Computed values

otherwise Cl-covered Si(001)-2×1, reaction SiH2Br2(g) → SiH2Br* + Br* (dissociative adsorption) at the two atoms of one dimer (bare Si and bare Si), 2.36 nm² cell / transition-state theory on RPBE//r2SCAN+rVV10 (remark: r2SCAN+rVV10 missed its lab check on barriers) / log10 of the pseudo-first-order rate constant (s⁻¹) for reaction of a free site with the gas at 1 Torr and 600 °C: -0.5 / log10 of the pseudo-first-order rate constant (s⁻¹) for reaction of a free site with the gas at 1 Torr and 800 °C: -0.2 / log10 of the pseudo-first-order rate constant (s⁻¹) for reaction of a free site with the gas at 1 Torr and 1000 °C: 0.0